Computed values

HgGaSSe (R3m, no. 160); rVV10; enthalpy of formation -0.18 eV/atom
BaPbHf2O6 (Imm2); PBEsol; enthalpy of formation -3.06 eV/atom
SrCd2F6 (P-31m); SevenNet-0 (machine-learned potential); enthalpy of formation -2.73 eV/atom
LiCl3 (R-3m, no. 166); HSE06; enthalpy of formation -0.87 eV/atom
RbKTl2Br3Cl (Pm, no. 6); LDA; enthalpy of formation -1.48 eV/atom
Ca2La2Zn (Cmcm, no. 63); optB88-vdW; enthalpy of formation -0.10 eV/atom
ScSb3SeTe5 (R3m); HSE06+D3(BJ) (remark: doubtful: it includes the strain energy of another functional's geometry); enthalpy of formation -0.48 eV/atom
HfZrMoAu (P4mm, no. 99); optB86b-vdW; enthalpy of formation -0.38 eV/atom